With HISS, we obtain for the dangling orbital on indium coordinated by two P and one O in the vicinity of the interface that Al2O3 forms with the In-terminated (001) surface of InP (0.4 Å into the InP from interface 2, the lower cation-terminated (001) face of InP against Al2O3, total charge +1, reaction: In-H + H in a bond of the channel → bare In + H2) (remark: one path at one site in one model; the atom ends bonded to another, not bare; the bonds that change differ from those named; not checked against measurements) an energy of the transition state relative to the final state of 1.64 eV. Calculations on the Si–C bond-breaking reaction between H2O and the organosilicate low-k model compound Si(OH)3-CH3 in the aqueous phase (6 further explicit waters, in pure water, an alternative to the lowest path found, direct path with no adduct) with PBE0-D3(BJ)/SMD//B3LYP-D4 (remark: this method missed its lab check) yield a maximum Gibbs energy rise from the reactants or any minimum to a later transition state at 25 °C of 198.2 kJ mol⁻¹. With HSE06 + transition-state theory with r²SCAN prefactors, we obtain for an O vacancy in amorphous InGaZnO4 (cooled at 3 K/ps) (168-atom sample no. 1) (remark: a learned potential made the glass; not checked against measurements) a log10 of the diffusion prefactor in cm²/s (charge +2, 100 to 400 °C) of -0.5. With r²SCAN+rVV10, we obtain for Zn/Ti co-substituted GaN in the layered hexagonal phase, kept flat, with cation-site fractions of 16.7% and 16.7%, respectively (clamped to the wurtzite phase's (0001) plane at -2% biaxial strain, one quasi-random Ga32Zn8Ti8N48 cell) a volume per cation site of 22.24 Å^3, a c/a ratio of 1.651 and an average in-plane normal stress, (σ1 + σ2)/2, tension positive of -26.9 GPa. Calculations on O loss from WOF4* to give WF4* and O* on the Si-terminated (112) facet of tetragonal-phase WSi2 already carrying 6.4 Cl adatoms per nm² (1.24 nm² cell) with optB88-vdW//rev-vdW-DF2 (remark: the same calculation in rev-vdW-DF2 missed its lab check on clean surfaces' barriers; the layer has a lower arrangement that the search missed; the saddle has no imaginary mode on a rigid slab; the surface itself rearranges; may include a further rebuilding of the surface; it binds differently on the clean surface; the clean surface's value is doubtful) yield a TS energy shift, covered minus clean surface, gas-referenced of 0.43 eV. Calculations on AlBr3* → AlBr2* + Br* on D0₂₃-ZrAl3(110), Al-terminated with rev-vdW-DF2 yield a d(Al–Br) at the transition state for the bond being cleaved of 2.92 Å, an absolute value of the transition-state imaginary frequency, frozen slab of 44 cm^-1, a net Bader charge on the adsorbate in the activated complex of -1.35 e and a zero-point energy contribution to the forward activation barrier of -0.01 eV. Calculations on gaseous Hhfac (name: hexafluoroacetylacetone (enol)) with G0W0@ωB97X-D3(BJ)//ωB97X-D3(BJ) (remark: not checked against measurements) yield an EB of occupied level 21 (numbered from the HOMO, degenerate levels grouped) of 33.4 eV, an EB of occupied level 22 (numbered from the HOMO, degenerate levels grouped) of 34.5 eV and an EB of occupied level 23 (numbered from the HOMO, degenerate levels grouped) of 38.7 eV. Calculations on an O atom (bonded to 4 In; to 3 In without the defect; 3.28 Å from the defect) at an O vacancy (charge +2; the missing O was bonded to 2 In and 1 Ga; nearest metals Ga at 2.2 Å, In at 2.5 Å, Ga at 2.5 Å, In at 2.9 Å and In at 3.5 Å) in amorphous In-Ga mixed oxide with a molar In-to-Ga ratio of 1:2 with LAK on r²SCAN geometries (remark: such values missed their lab check; a learned potential made the glass) yield a ¹⁷O C_Q of -3.10 MHz. With PBEsol on HSE06 geometries, we obtain for the S_O–F_i center in alpha-quartz silica [P3221] (charge 0, spin 1/2, about C1 symmetry, nucleus: F with 1 Si at 1.60 Å, part of the defect, 4.23 Å from the atom with the most spin) a site spin magnetisation (Voronoi-cell integration) of 0.002 electrons. With r²SCAN+rVV10, we obtain for GaN(10-10) with 1.0 × 10¹⁴ HF cm⁻² adsorbed, terminated by one F on each top Ga and one H on each top N (0.99 nm² cell) a broken back-bond count per simulation cell of 0. Calculations on the reaction N2O* → NO* + N* on Rh(111) precovered with 9.9 O per nm² (1.01 nm² cell) with harmonic transition-state theory on rev-vdW-DF2 (remark: this method missed its lab check on clean surfaces' barriers; the layer rearranges into a higher form than its reference, and a lower one may exist; the barrier may be far too high, as the path may not begin at the reactant's lowest pose; the search may have missed a lower arrangement of the layer; the saddle is mainly another motion than the bond's breaking) yield a log10 of the reverse rate constant in s⁻¹ at 300 °C, per site at unit coverages of 3.3. Calculations on an O atom (bonded to 3 Ga; 2.75 Å from the defect) at interstitial H (charge -1; as a hydroxyl; nearest metals Ga at 2.3 Å, Ga at 2.5 Å, Ga at 2.6 Å, Ga at 2.7 Å and Ga at 2.9 Å) in amorphous In-Ga mixed oxide with a molar In-to-Ga ratio of 1:5 with r²SCAN (remark: not checked against measurements; a learned potential made the glass; metals trap two of the electrons, and in HSE06 such forms are almost never as stable as charge +1; includes a lasting rearrangement of the glass; without the cell's charged background, about 0.2 eV higher per unit of positive charge; with the core hole its sign may differ) yield an O 1s binding energy shift in the initial-state approximation, relative to the O mean in the pristine film of -0.35 eV and an initial-state O 1s core-level binding energy shift relative to the same atom in the defect-free structure of -0.38 eV. With LC-ωPBE-D3(BJ)/SMD//B3LYP-D4, we obtain for the breaking of the Si-N bond by F⁻(aq) in silicon nitride modeled as the cluster SiF3-NHSiH3 (4 further explicit waters, etchant at 1 mol/L, associative path) (remark: this method missed its lab check; the change with temperature is unreliable; ωB97M-V's Si-N barriers are far below those from measured etch rates) a common logarithm of the transition-state theory (TST) rate per bond per second in 1 molar etchant at 80 °C of 6.8. With r²SCAN+rVV10, we obtain for the reaction Si-CH3 + H2S → Si-SH + CH4 of one molecule with one Si-CH3 bond in Si27C18O45H54 model of porous organosilicate glass (SiCOH) with two methyls for every three silicon atoms (lowest found in a search over such bonds) (remark: this method missed its lab check on reaction energies; the glass is a bond-switching model) a reaction energy E_rxn (w.r.t. the isolated molecule and bare glass, by-product outgassed, negative if downhill) of -0.74 eV. With collision-limit rate theory on PW6B95-D3(BJ)//ωB97X-D3(BJ), we obtain for the gas-phase ligand-exchange reaction TiH2F2 + AlH3 → TiH3F + AlH2F (remark: not checked against measurements; no saddle was found, and the real rate may be far lower; the pair may be trapped as a complex) an upper limit to log₁₀ k at 100 °C (high-pressure limit, k in cm³ molecule⁻¹ s⁻¹) of -15.3, an upper limit to log₁₀ k at 200 °C (high-pressure limit, k in cm³ molecule⁻¹ s⁻¹) of -13.9, an upper limit to log₁₀ k at 300 °C (high-pressure limit, k in cm³ molecule⁻¹ s⁻¹) of -13.0 and an upper limit to log₁₀ k at 400 °C (high-pressure limit, k in cm³ molecule⁻¹ s⁻¹) of -12.3. Calculations on CH2CCHCCH on η2-CuAl(001) with mixed Al/Cu termination (cell axes ordered b < c < a) with rev-vdW-DF2 (remark: this method missed its lab check) yield an Ead (negative = bound) of -3.08 eV and a formation energy ΔEf with respect to gaseous CH4 and H2 of 6.29 eV.